* Ni3N2 (space group R-3c): HSE06 (remark: doubtful: it relaxed to a cell whose proportions differ from the given one's by over 8%) E_form 0.58 eV/atom
* MoTaS2Se2 (space group P-6m2): LDA (remark: doubtful: it includes the strain energy of another functional's geometry) E_form -0.98 eV/atom